DFT results

Compound, Symmetry, System, Method, Result, experiment
LiLaSe2, R-3m, -, r²SCAN, directionally averaged hole effective mass (harmonic mean) 0.897 m0; arithmetic mean of the Voigt and Reuss shear moduli 19.46 GPa; Hill Young's modulus EH 49.98 GPa; C11 81.05 GPa; C12 28.80 GPa, -
Na2TiF6, P-31m, on the lattice of Ag2TiF6, HSE06+BSE, binding energy Eb of the lowest-energy direct exciton 4.253 eV; photon energy of the first optically allowed exciton resonance 3.893 eV; refractive index at λ = 589 nm from the Bethe–Salpeter equation 1.532, "unstrained Na2TiF6 (hexagonal, P321): refractive index 1.412 (at 589 nm, along c)"